Simulation summary

PBEsol run on Al3Ru in P63/mmc finished: electronic DOS in a window of about ±0.2 eV centered on the Fermi energy = 0.269 states/eV per atom
OFR2 run on Ni2YZn in Pmma, +1.2% shear strain between [100] and [001] finished: electronic DOS in a window of about ±0.2 eV centered on the Fermi energy = 0.704 states/eV per atom
HSE06 run on Mn2NpSi2 in I4/mmm finished: electronic DOS in a window of about ±0.2 eV centered on the Fermi energy = 0.304 states/eV per atom, spin polarization near E_F = -25.33 %, largest single-site spin moment (m_max) = 3.989 μ_B
r2SCAN run on In4AuSb5 in R-3m (remark: doubtful) finished: electronic DOS in a window of about ±0.2 eV centered on the Fermi energy = 0.503 states/eV per atom
r²SCAN+D3(BJ) run on AlBa3GeSn2 in Imm2, -3% uniaxial strain along [100] finished: electronic DOS in a window of about ±0.2 eV centered on the Fermi energy = 0.487 states/eV per atom, E_strained − E_unstrained = 6.695 meV atom⁻¹, uniaxial stress σ (positive in tension) = -2.079 GPa
WC run on AgCu in P4/mmm finished: electronic DOS in a window of about ±0.2 eV centered on the Fermi energy = 0.294 states/eV per atom, average Fermi velocity = 9.889 10⁵ m/s
LDA run on ordered Sn0.5Si0.5As in I-42d finished: electronic DOS in a window of about ±0.2 eV centered on the Fermi energy = 0.141 states/eV per atom
LDA run on CuFeIr6 in P4/mmm, -3.6% uniaxial strain along [110] finished: electronic DOS in a window of about ±0.2 eV centered on the Fermi energy = 1.313 states/eV per atom, largest single-site spin moment (m_max) = 0.015 μ_B
HSE06 run on AgAu3Ge in C2/c, on the lattice of AgAu3Sn finished: electronic DOS in a window of about ±0.2 eV centered on the Fermi energy = 0.247 states/eV per atom
MS2 run on CGaTa2 in R-3m finished: electronic DOS in a window of about ±0.2 eV centered on the Fermi energy = 0.450 states/eV per atom, average Fermi velocity = 5.125 10⁵ m/s
LDA run on HfTiNbGe in P4mm finished: electronic DOS in a window of about ±0.2 eV centered on the Fermi energy = 0.718 states/eV per atom, average Fermi velocity = 3.550 10⁵ m/s
r2SCAN run on D022 Al3V, +2% biaxial strain in the (110) plane finished: electronic DOS in a window of about ±0.2 eV centered on the Fermi energy = 0.220 states/eV per atom, average Fermi velocity = 2.029 10⁵ m/s, E_strained − E_unstrained = 11.74 meV atom⁻¹, mean in-plane stress σ_∥ (positive = tensile) = 6.320 GPa